Computed values

[r²SCAN] Ti4SnC2P in P-6m2: a-axis length = 3.178 Å, c = 12.58 Å
[GW (G0W0 from r2SCAN)] MgZnCo4S8 in F-43m, V_S⁰ (next to 3 Co and 1 Mg), 28-atom cell: theoretical largest energy gap near the Fermi level = 1.200 eV, theoretical electronic gap between occupied and empty levels = 1.200 eV
[LDA] Ga3AlP4 in I212121, Ga_Al⁰, 32-atom cell, from the pure elements (remark: doubtful: it includes the strain energy of another functional's geometry): formation energy E_f = 0.42 eV
[r2SCAN+D3(BJ)-ATM] Sc5In2Al in I4/mmm: E_f = -0.40 eV atom⁻¹
[HSE06] Sr7Ca3 in P-1, Ba substituting for Sr (site 2 of 4), 1 in 21: mean density of states in a window of roughly ±0.4 eV centred on EF = 0.990 states/eV per atom
[HISS] Mn3Fe, (0001)-oriented slab, about 12 Å thick ({0001} on the underlying hexagonal axes), with Ni for the outermost Fe: theoretical band-gap energy = 0.00 eV
[PBEsol] Fe6CoGe in R-3m, Ge_Co⁰, 32-atom cell (remark: doubtful): cell spin magnetic moment = 55.22 μB
[r²SCAN] NaC2O2 in P21/c, V_O⁰ (3-fold site), 40-atom cell, from the pure elements: formation energy E_f = 4.40 eV
[HSE06] Au12Cu3Zn in P4/mmm: bulk elastic modulus = 141 GPa
[MS-B86bl] Hf2TiS2Se4, Bi substituting for S in a sheet, 1 in 6: electron work function = 5.17 eV
[r²SCAN] Zr3Au3Cu2 in P-62m: mean density of states in a window of roughly ±0.4 eV centred on EF = 0.844 states/eV per atom
[mBJ] SnP2O6F2 in P-3, Ge_P, 1 in 6: cell spin magnetic moment = 1 μB, maximum spin magnetic moment on a single atom = 0.319 μB
[MACE-MPA-0 (machine-learned potential)] Ba2ZrRhO6 in Fm-3m, Hf substituting for Zr, 1 in 4: energy of substitution = -0.61 eV
[HSE06] (100)-oriented InGaS2 surface in P21/m, 12.7 Å film: average distance from each atom to its closest neighbor = 2.363 Å, distance between the top and bottom atomic planes of the slab = 10.57 Å, shortest nearest-neighbor distance = 2.180 Å
[r²SCAN] MnP-type PdSi in Pnma, (110) surface, 8.7 Å film: average distance from each atom to its closest neighbor = 2.372 Å, distance between the top and bottom atomic planes of the slab = 7.771 Å, shortest nearest-neighbor distance = 2.289 Å
[PBEsol] (001)-oriented AuAg surface in Imma, 14.2 Å film: mean density of states in a window of roughly ±0.2 eV centred on EF = 0.280 states/eV per atom